{"formula": "clean (0001) surface of ruthenium", "case": "C atom (bonded to H, N and C, and to Ru of the surface; one of 2 alike) of intact adsorbed pyridine, areal coverage of 0.99 per square nanometer", "xc": "r2SCAN+rVV10", "bonded C–H distance [Å]": 1.09, "bonded C–N distance [Å]": 1.38, "d(C–C) [Å]": 1.43, "d(C–Ru_surf) [Å]": 2.48, "height z (z = 0 at the top heavy atom of the adsorbate-free surface) [Å]": 2.1}
{"formula": "gas-phase reaction Sc(vinyl)3 → Sc(vinyl)2 + vinyl", "xc": "a collision-limit estimate on ωB97M(2)//PBE0-D3(BJ)", "remark": "not checked against measurements", "log10 of the upper-bound first-order rate constant (s⁻¹) in the high-pressure limit at 200 °C": -20.7, "log10 of the upper-bound first-order rate constant (s⁻¹) in the high-pressure limit at 300 °C": -13.8, "log10 of the upper-bound first-order rate constant (s⁻¹) in the high-pressure limit at 400 °C": -9.0}